First-principles data

## tetragonal Pb2FeTaO6 (P4/mmm)
GGA-PBEsol results
remark: not the ground state
cell parameter a: 3.952 Å
unit cell dimension c: 8.053 Å
crystallographic density Dx: 9.865 g/cm^3
mean nearest-neighbour distance: 2.109 Å

## tetragonal PbTiO3 (P4mm), ε_biax = -1.2% in the (100) plane
GGA-PBE results
static relative permittivity: 35.0
experiment: unstrained PbTiO3 (P4mm): static permittivity 190 (298 K)

## tetragonal La2AlNiO6 (P4/mmm), under biaxial strain of +1% in the (001) plane, other dimensions fixed
GGA-PBEsol results
strain energy: 3.021 meV atom⁻¹
average in-plane stress (tensile positive): 4.778 GPa

## trigonal ordered Ge0.5Si0.5C (P3m1)
GGA-PBEsol results
remark: without LO-TO splitting
highest optical phonon frequency at Γ: 851 1/cm